Calculated properties

Formula, Case, Functional, Remark, Result
"SiOCH model surface of methylated a-SiO₂ (2.8 Si-CH₃/nm², 1.4 OH/nm²)", "reaction O-H* + Ru(C6H6)(chd) → O-Ru(chd)(C6H6·H)* (Ru(C6H6)(chd) = (benzene)(1,3-cyclohexadiene)ruthenium), supercell area of 1.45 nm²", r²SCAN+rVV10, this method missed its lab check on barriers; a higher saddle may lie on the way; a lower path may exist; one patch of a glass that a learned potential made; the slab may have a lower form, activation energy Ea referenced to the adsorbed state 1.56 eV; transition-state energy relative to the separated reactants 0.74 eV
β-Si₃N₄(0001) surface with 6.0 NH₂ groups and 6.0 NH groups per nm², "etch step (*N)2SnF2 + HCl(g) → (*N)SnClF2 + *NH (HCl breaking the Sn-N back bond; once the site has reacted with 1 HF; Sn in place of the reacting Si atom; the site also has a dative bond to *NH2), in-plane cell area of 1.50 nm²", r²SCAN+rVV10, "this method missed its lab check on barriers; a higher saddle may lie on the way; a lower adsorbed state, with the proton already passed, may exist; a proton is already shared or passed in the adsorbed state", forward barrier from the adsorbed state 2.91 eV
bare Si(001)(2×1) in a four-dimer periodic model, "reaction PH3(g) → PH2* + H* (dissociative adsorption) at the two atoms of one dimer (bare Si and bare Si), surface supercell of 1.18 nm²", HSE06-D3(BJ)//r²SCAN+rVV10, r2SCAN+rVV10 missed its lab check on barriers, Ea (relative to the adsorbed state) 0.79 eV; transition-state energy relative to the separated reactants -0.63 eV; backward reaction barrier 1.80 eV
otherwise H-saturated Si(001)(2×1), "reaction SnH4(g) → SnH3* + H* (dissociative adsorption) at the two atoms of one dimer (bare Ge and bare Ge), surface supercell of 2.36 nm²", r²SCAN+rVV10, this method missed its lab check on barriers, Ea (relative to the adsorbed state) 0.12 eV; transition-state energy relative to the separated reactants -0.39 eV; backward reaction barrier 1.81 eV
otherwise clean 2×2 adatom reconstruction of Ge(111), "reaction H* + H* → H2(g) (recombinative desorption) at an adatom and the nearest rest atom (Ge-H and Ge-H), surface supercell of 1.66 nm²", r²SCAN+rVV10, this method missed its lab check on barriers; other bonds change too, reaction barrier 1.41 eV; activation energy of the reverse reaction starting from the adsorbed products 0.87 eV